Calculated properties

formula & case & functional & remark & per-cell infrared absorption intensity for light polarized normal to the surface [km/mol] \\
\hline
α-cristobalite SiO2(101) with 4.9 single silanols per nm² & band of the bend of OH bonded to Si (one mode per cell) at the reacting site before the step O-HfCl(OH)2* + H2O → O-Hf(OH)3* + HCl (earlier: HfCl4 binds at O-H and loses Cl as HCl, then H2O replaces the grafted group's Cl with OH, releasing HCl (twice)), 1.6 nm² cell & r²SCAN+rVV10 & not checked against measurements & 83 \\